Computed values

tetragonal BMo<sub>4</sub>Si (#124) by DFT (PBEsol) -> density of states within about 0.4 eV of the Fermi energy 0.706 states/eV per atom
rhombohedral Pt<sub>2</sub>Te<sub>3</sub> (#167), Te<sub>i</sub><sup>×</sup> center, simulation box of 30 atoms by BEEF-vdW -> density of states within about 0.4 eV of the Fermi energy 0.520 states/eV per atom
Sr2Cu3NiAs4 (P-4m2), neutral As vacancy (site 2 of 3), 30-atom cell by hybrid DFT (HSE06) -> density of states within about 0.4 eV of the Fermi energy 0.355 states/eV per atom
hexagonal Cu<sub>3</sub>GaMg<sub>2</sub> (#194) by DFT (PBEsol) -> density of states within about 0.4 eV of the Fermi energy 0.278 states/eV per atom